## the reaction Ir(hfac)(CO)2(g) + 7/4 O2(g) → Ir(s) + CF3CHO(g) + 3/2 CF2O(g) + 3/2 CO2(g) + 2 CO(g), hfac: hexafluoroacetylacetonate
CCSD(T) with measured sublimation enthalpies results
change in enthalpy on reaction, ΔH, at 298 K: -6.15 eV

## P replacing Si at a Si dangling bond with two C and one N back bonds near the 4H-SiC(11-20)/nitrided SiO2 interface, interface 1, 0.7 Å inside the 4H-SiC
HISS results
remark: one site in one model; shallow levels aren't counted
q(EF = E_VBM), 4H-SiC: 1 e
equilibrium charge state at EF = EC in 4H-SiC: 0.00 e

## an intermediate of the gas-phase ligand exchange TaF5 + In(CH3)3 → Ta(CH3)F4 + In(CH3)2F, singlet, with both the old and the new bonds
ωB97X-D3(BJ) results
ΔS(298 K, 1 bar) relative to separated reactants: -182.9 J/(mol K)
net charge of the first reactant fragment from Hirshfeld population analysis: -0.24 e

## product complex of the gas-phase protolysis Co(EtCp)2 + CH3OH → Co(CH3O)(EtCp) + EtCpH, doublet; EtCpH: 1-ethylcyclopentadiene
PW6B95-D3(BJ)//ωB97X-D3(BJ) results
remark: not checked against measurements
enthalpy relative to the separated reactants at 298 K: 59.4 kJ/mol

## α-cristobalite SiO2(101) with 4.9 single silanols per nm², reaction O-Zr(C5H5)(NMe2)2* + H2 → O-ZrH(C5H5)(NMe2)* + HNMe2 (co-reactant's ligand exchange; following O-H* + ZrCp(NMe2)3 → O-Zr(C5H5)(NMe2)2* + HNMe2; the grafted Zr is bonded to one O of the surface), 1.63 nm² cell
HSE06-D3(BJ)//r2SCAN+rVV10 results
remark: not checked against measurements
ΔE_ads of the pre-reaction complex (negative when bound): -0.10 eV
overall reaction energy at the most favourable site found (isolated reactants → isolated products): 0.83 eV

## zinc-blende SiGe in F-43m, Zn on Si's site, an ordered alloy, charge 0, spin 1, about C3v symmetry, nucleus: Ge with 1 Zn at 2.37 Å and 3 Si at 2.39 Å, 3.99 Å from the atom with the most spin
PBEsol on HSE06 geometries results
remark: probably depends on the cell's size
spin-up minus spin-down electron count in the atom's Voronoi cell: 0.017 electrons

## HCOOH* → HCO* + OH* elementary step on ruthenium (0001) with 2.5 acac ligands per square nanometre, 1.59 nm² cell, acac: acetylacetonate
harmonic transition-state theory on rev-vdW-DF2 results
remark: this method missed its lab check on clean surfaces' barriers; any barrier to entering the layer is left out
common logarithm of the reaction probability per surface collision from the gas phase at 300 °C, layer blocking not included: -0.4

## bimolecular gas-phase abstraction step O + IrH(CO)4 → Ir(CO)4 + OH
transition-state theory with Eckart tunneling on ωB97M-V//ωB97X-D3(BJ) results
remark: not checked against measurements; overstated, as the saddle lies below the reactants; strong spin-orbit coupling is left out
log10 of the reaction efficiency k/k_coll at 100 °C in the high-pressure limit: -2.0
log10 of the reaction efficiency k/k_coll at 200 °C in the high-pressure limit: -2.1
log10 of the reaction efficiency k/k_coll at 300 °C in the high-pressure limit: -2.2
log10 of the reaction efficiency k/k_coll at 400 °C in the high-pressure limit: -2.2